formula & system & functional & Cl-In distance of the newly formed bond in the product [angstrom] \\
\hline
(01-12) InF3 & ligand transfer F* + SnCl4 → Cl* + SnFCl3, which hands Cl to a top In atom (originally bonded to 6 F), 1.17 nm² surface cell & r2SCAN+rVV10 & 2.55 \\